First-principles data

free-standing (011) slab of polar orthorhombic (Pca21) HfO2 with 8 cation layers, polar c axis, coverage of 1 H2O per 37 Å² on each face | one-shot HSE06 on r2SCAN+rVV10 orbitals and geometries (remark: not checked against measurements; includes the effect of the field from its faces' net charge) | slab energy in excess of the bulk crystal and free H2O at 0 K, divided by the total area of both surfaces 0.926 J m⁻² | energy above the monoclinic bulk (space group P21/c), with H2O referenced to the free molecule at 0 K 340.2 meV per cation
free-standing Hf0.5Zr0.5O2 slab (parent phase: tetragonal P42/nmc, orientation: (100), cation layers: 8), (hkl) in the 3.6 × 3.6 × 5.2 Å cell setting, Hf/Zr ordered in alternate planes, in-plane εxx = εyy = -1.5%, no adsorbates | r2SCAN on r2SCAN+rVV10 geometries (remark: not checked against measurements; the film left that phase as it relaxed, and what it became depends on the search) | slab excess energy over the equally strained bulk, divided by the combined area of both faces 1.325 J m⁻² | relative energy (unstrained monoclinic P21/c bulk taken as zero) 507.0 meV per cation | magnitude of the vacuum-level offset between the two faces 0.00 eV
free-standing (101) slab of polar orthorhombic (Pca21) ZrO2 with 8 cation layers, polar axis along c, each face with 3 extra O in peroxide form per 37 Å² surface cell | LDA on r2SCAN+rVV10 geometries (remark: not checked against measurements; includes the effect of the field from its faces' net charge) | slab energy in excess of the bulk crystal and free O2 at 0 K, divided by the total area of both surfaces 1.823 J m⁻² | energy above the monoclinic bulk (space group P21/c), with O2 referenced to the free molecule at 0 K 567.4 meV per cation | peroxide formation energy per added O, referenced to the clean slab and O2 (negative = exothermic) -0.154 eV